1. Hf2Ga/H-terminated diamond (001) Schottky contact: r2SCAN with HSE06 band edges (remark: this method failed its lab check) n-type barrier height 4.09 eV, p-type barrier height 1.21 eV
2. Pt2Te3 (0001) [R-3m] on bismuth orthosilicate (110) [I-43d]: r2SCAN+rVV10 (remark: this method failed a lab check: work of separation) work of separation (WoS) 0.24 J/m²
3. cadmium telluride (110) [F-43m] on HgCdO2 (100) [C2/m]: r2SCAN+rVV10 work of separation (WoS) 0.71 J/m², minimum atom–atom distance between film and substrate 2.28 Å, potential step due to the interface dipole 0.29 eV
4. P6/mmm ZrB2(11-20) on P-31m PbSb2O6(10-12): r2SCAN+rVV10 (remark: this method failed a lab check: work of separation) work of separation (WoS) 3.27 J/m²
5. P63/mmc V2GaC(0001) on P3121 Te(10-10): r2SCAN+rVV10 (remark: this method failed a lab check: work of separation) work of separation (WoS) 3.27 J/m²
6. yttrium oxyfluoride (0001) [R-3m] on titanium aluminide (001) [P4/mmm]: r2SCAN+rVV10 (remark: an idealized interface; this method failed its lab check) inverse interfacial capacitance density including ionic relaxation -0.8 m²/F, extra SiO₂-equivalent thickness with electronic and lattice screening -0.3 Å
7. beryllium (0001) [P63/mmc] on magnesium oxide (100) [Fm-3m]: r2SCAN+rVV10 (remark: this method failed a lab check: work of separation) work of separation (WoS) 0.65 J/m²
8. YCu2/O-terminated diamond (001) Schottky contact: r2SCAN with HSE06 band edges (remark: this method failed its lab check) n-type barrier height 4.19 eV, p-type barrier height 1.11 eV